DFT results

Fm-3m SrF2(111) on P63/mmc Ru(0001) / r²SCAN+rVV10 (remark: an idealized interface; this method failed its lab check) / reciprocal of the relaxed-ion interface capacitance per unit area -2.6 m²/F / excess equivalent oxide thickness Δteq with ions relaxed in the field -0.9 Å